Computed values

| Compound | Space group | Method | Remark | Result |
|---|---|---|---|---|
| Sr2PdPtBi2 | Pc | HSE06 hybrid DFT | without LO-TO splitting | highest-frequency Γ mode without LO–TO splitting 168 cm⁻¹ |
| tetragonal Mo4CoP | I422 | TM | doubtful: it includes the strain energy of another functional's geometry | ΔH_f -0.29 eV/atom |
| trigonal HfTiGe2C4 | P3m1 | MS0 | - | reciprocal of the direction-averaged inverse hole effective mass 1.370 m0 |
| monoclinic Hg6Se4TeS | Cm | AM05 | doubtful: it includes the strain energy of another functional's geometry | ΔH_f -0.20 eV/atom |